Simulation summary

Ti4NbVSi4 (P4/m) | LDA (remark: doubtful: it includes the strain energy of another functional's geometry) | formation energy referenced to the P4/mbm phases of Ti₂NbSi₂ and Ti₂VSi₂ 7.309 meV atom⁻¹